Calculated properties

Task: estimate the DFT (r2SCAN) result for monoclinic titanium molybdenum silicide Ti<sub>2</sub>MoSi<sub>2</sub> (C2/m, monoclinic).
Answer: density of states within about 0.2 eV of the Fermi level 0.856 states/eV per atom, Drude plasma energy (mean over directions) 3.644 eV and resistivity times mean free path, ρλ (mean over directions) 12.20 10⁻¹⁶ Ω m²

Q: What does r2SCAN+SOC give for D0a NbNi<sub>3</sub> (under biaxial strain of +1.6% in the (010) plane)?
A: The density of states within about 0.2 eV of the Fermi level is 0.626 states/eV per atom, the energy relative to the unstrained cell is 7.593 meV/atom and the mean in-plane stress, positive in tension is 6.502 GPa.

Q: What does rVV10 give for tetragonal Rh-Cu-Mg compound RhCu<sub>2</sub>Mg<sub>3</sub> (P4/mmm, tetragonal)?
A: The density of states within about 0.2 eV of the Fermi level is 0.344 states/eV per atom.

Task: estimate the BEEF-vdW result for tetragonal BaNiPF (P4/nmm, tetragonal) (+1.6% (001) biaxial strain, out-of-plane dimension fixed).
Answer: density of states within about 0.2 eV of the Fermi level 0.426 states/eV per atom, energy relative to the unstrained cell 3.421 meV/atom and mean in-plane stress, positive in tension 2.119 GPa